Calculated properties

Compound & Space group & System & Functional & Remark & Result \\
\hline
Ru3Ga4 & C2/m & (001) surface, 9.6 Å film & DFT-r2SCAN & - & density of states within about 0.2 eV of the Fermi level 0.796 states/eV per atom \\
AuTlSe2 & I-4m2 & - & r2SCAN+rVV10 & - & density of states within about 0.2 eV of the Fermi level 0.730 states/eV per atom; mean Fermi velocity 3.982 10⁵ m/s \\
WGeSi & P4/nmm & (100) surface, 6.5 Å film & DFT-PBE & - & density of states within about 0.2 eV of the Fermi level 0.724 states/eV per atom \\
ZrN & - & (10-10) film, about 8 Å thick & DFT (LDA) & - & density of states within about 0.2 eV of the Fermi level 0.393 states/eV per atom \\
Ti (titanium) & - & thin film exposing the (10-10) face, thickness ~10 Å, Ta replacing the outermost Ti atoms & DFT-PBEsol & - & density of states within about 0.2 eV of the Fermi level 1.577 states/eV per atom \\
tetragonal BaNi2As2 & - & (101)-oriented surface, t_film = 11.6 Å & DFT-PBEsol & - & density of states within about 0.2 eV of the Fermi level 0.697 states/eV per atom \\
W3GeSi5 & Fmm2 & (010)-oriented surface, t_film = 13.7 Å & DFT (LDA) & - & density of states within about 0.2 eV of the Fermi level 0.462 states/eV per atom \\
NbSi2 (niobium disilicide) & - & thin film exposing the (0001) face, thickness ~9 Å, Ti replacing the outermost Nb atoms & DFT (LDA) & - & density of states within about 0.2 eV of the Fermi level 0.768 states/eV per atom \\
NbS2 & P63/mmc & sheet, 4 layers & DFT-PBE & - & density of states within about 0.2 eV of the Fermi level 0.835 states/eV per atom \\
Fe2ZrSi2 & I4/mmm & (100)-oriented surface, t_film = 3.8 Å & DFT-PBEsol & doubtful & density of states within about 0.2 eV of the Fermi level 1.297 states/eV per atom \\
Ru2Al3 & - & (001) film, about 14 Å thick & DFT-PBE & doubtful & density of states within about 0.2 eV of the Fermi level 0.203 states/eV per atom \\
Ni2Cu3 & R-3m & - & DFT-PBE & - & density of states within about 0.2 eV of the Fermi level 0.666 states/eV per atom \\
PtPdSi2 & Pmn21 & (010) surface, 16.6 Å film & r2SCAN+rVV10 & - & density of states within about 0.2 eV of the Fermi level 0.348 states/eV per atom \\
TiCoCuAl & Pmm2 & (110)-oriented surface, t_film = 6.5 Å & DFT-PBEsol & - & density of states within about 0.2 eV of the Fermi level 0.957 states/eV per atom \\
NbWGe2Si2 & C2/m & - & DFT-PBEsol & - & density of states within about 0.2 eV of the Fermi level 0.261 states/eV per atom \\
CdSb4 & P21/c & (001) surface, 13.6 Å film & DFT (LDA) & - & density of states within about 0.2 eV of the Fermi level 0.141 states/eV per atom \\
Ni2GeSi & - & thin film exposing the (010) face, roughly 12 angstroms thick, using the ordered phase's crystallographic axes, outermost germanium atoms replaced by titanium & DFT-r2SCAN & - & density of states within about 0.2 eV of the Fermi level 0.455 states/eV per atom; spin polarisation near the Fermi level 3.80 %; largest spin moment on one atom 0.420 μB \\
AgCu & P4/nmm & (001) surface, 7.2 Å film & DFT (LDA) & - & density of states within about 0.2 eV of the Fermi level 0.299 states/eV per atom \\
W2Mo3 & C2/m & (100)-oriented surface, t_film = 10.5 Å & DFT-PBE & - & density of states within about 0.2 eV of the Fermi level 0.828 states/eV per atom \\
MgSn & Pmmn & - & DFT (LDA) & - & density of states within about 0.2 eV of the Fermi level 0.467 states/eV per atom \\
TiSiGe & P2/c & (001)-oriented surface, t_film = 12.0 Å & DFT-PBEsol & - & density of states within about 0.2 eV of the Fermi level 0.572 states/eV per atom \\
HfZr & P-6m2 & (11-20)-oriented surface, t_film = 9.5 Å & PW91 & doubtful & density of states within about 0.2 eV of the Fermi level 0.887 states/eV per atom \\
fcc copper & - & (110)-oriented surface, t_film = 5.0 Å & DFT (LDA) & doubtful & density of states within about 0.2 eV of the Fermi level 0.352 states/eV per atom \\
V2CrFe & P4/mmm & (110)-oriented surface, t_film = 8.1 Å & DFT-PBE & doubtful & density of states within about 0.2 eV of the Fermi level 1.159 states/eV per atom \\